Computed values

When rhombohedral DyKS2 [No. 166] is calculated with r2SCAN+rVV10 (remark: 4f moments left out), the total magnetic moment per atom is 0.00 μB per atom.